Calculated properties

Task: estimate the rev-vdW-DF2 result for MoCp2 adsorbed on Si-terminated Mo5Si3(110).
Answer: C-H bond length of the adsorbed species 1.20 Å

Q: What does rev-vdW-DF2 give for Rh(CH2CHCH2)3 adsorbed on Rh(111) precovered with 1.9 CH2CHCH2 per nm² (1.57 nm² cell)?
A: The C-H bond length of the adsorbed species is 1.29 Å.